Simulation summary

Zr₂Ni₂GaSb (space group P4̄m2) / r²SCAN+rVV10 / hole mass in the heaviest direction: 0.53 mₑ / density-of-states mass of the holes: 0.32 mₑ / holes' distance to the next band at their edge: 0.90 eV / holes' least distance to the next band, among the states near their edge: 0.80 eV / contrast between the electrons' and the holes' directions: 30.3 / mean mass of the heavier carrier: 0.70 mₑ
BaMg₃SiN₄ (space group I4₁/a) / r²SCAN / density: 4.17 g/cm³ / energy above competing phases: -10 meV/atom / cohesive energy: 4.58 eV/atom